Simulation summary

crystal	space group	theory	result
ScIrPt2	P4/mmm	r2SCAN	3d orbital population per Sc atom (occupied states) 1.9; centroid of the occupied Sc 3d PDOS (E_F = 0) -2.96 eV; 5d orbital population per Ir atom (occupied states) 8.0; centroid of the occupied Ir 5d PDOS (E_F = 0) -2.61 eV; 5d orbital population per Pt atom (occupied states) 8.9; centroid of the occupied Pt 5d PDOS (E_F = 0) -3.73 eV
Ba2SnBr	C2/m	r2SCAN+rVV10	enthalpy of formation -1.41 eV per atom
Y2Pd2Pt4P	I4/mmm	r2SCAN	enthalpy of formation -0.98 eV per atom
NbMnCo4	F-43m	r2SCAN	modulus of rigidity (G) 75.7 GPa; E 200 GPa; Poisson coefficient 0.32; crystal density 8.57 g/cm³; bulk modulus (K) 187 GPa; A^U 0.95